AuAg₂La₃ (space group Cmmm, No. 65) | r²SCAN | Bader volume averaged over La sites 24.2 Å³ | Bader volume averaged over Ag sites 29.8 Å³ | Bader volume averaged over Au sites 32.4 Å³
RuFePuU (space group F4̄3m, No. 216) | r²SCAN | Bader volume averaged over U sites 18.4 Å³ | Bader volume averaged over Pu sites 18.3 Å³ | Bader volume averaged over Fe sites 12.6 Å³ | Bader volume averaged over Ru sites 17.6 Å³
NpTl₃Se₄ (space group C2/c, No. 15) | r2SCAN+rVV10 | Bader volume averaged over Tl sites 29.3 Å³ | Bader volume averaged over Np sites 20.8 Å³ | Bader volume averaged over Se sites 32.2 Å³
Ag₂TlIF₂ (space group P2₁/m, No. 11) | r²SCAN | Bader volume averaged over Tl sites 29.0 Å³ | Bader volume averaged over Ag sites 19.8 Å³ | Bader volume averaged over I sites 36.9 Å³ | Bader volume averaged over F sites 13.8 Å³
AgK₂RbF₆ (space group P2₁/c, No. 14) | r²SCAN | Bader volume averaged over Rb sites 25.8 Å³ | Bader volume averaged over K sites 20.2 Å³ | Bader volume averaged over Ag sites 12.6 Å³ | Bader volume averaged over F sites 17.1 Å³
NbPa₃K₄O₁₂ (space group Im3̄m, No. 229) | r²SCAN | Bader volume averaged over K sites 18.1 Å³ | Bader volume averaged over Pa sites 15.5 Å³ | Bader volume averaged over Nb sites 9.3 Å³ | Bader volume averaged over O sites 15.3 Å³
Co₂CaGeP (space group I4mm, No. 107) | r²SCAN | Bader volume averaged over Ca sites 12.5 Å³ | Bader volume averaged over Co sites 12.8 Å³ | Bader volume averaged over Ge sites 18.6 Å³ | Bader volume averaged over P sites 18.3 Å³
Au₄ZrMg (space group Cmmm, No. 65) | r²SCAN | Bader volume averaged over Mg sites 5.6 Å³ | Bader volume averaged over Zr sites 12.9 Å³ | Bader volume averaged over Au sites 22.5 Å³